Calculated properties

r²SCAN+rVV10 gives neutral B in an interstitial position in cubic Sn$_{7}$Fe$_{3}$ (Im$\bar{3}$m, no. 229) (40-atom cell, Fe-rich) a formation energy of 1.40 eV.

r²SCAN+SOC predicts that the (001) surface plane of tetragonal GaNb (I4$_{1}$/amd, no. 141) (14.8 Å film) has an average DOS within approximately ±0.2 eV of the Fermi level of 0.613 states/eV per atom.

hybrid DFT (HSE06) gives neutral Cu on the Ni site (site 1 of 2) in monoclinic Al$_{3}$CuNi$_{2}$ (P2$_{1}$/m, no. 11) (24-atom cell) an average DOS within approximately ±0.4 eV of the Fermi level of 0.213 states/eV per atom.

HSE06+D3 gives a two-dimensional crystal of monoclinic InScS$_{3}$ (P2$_{1}$/m, no. 11) (2 layers) an average nearest-neighbor distance ⟨d$_{NN}$⟩ of 2.466 Å, a thickness t measured between outermost atomic centres of 17.38 Å and an average layer-to-layer distance of 9.991 Å.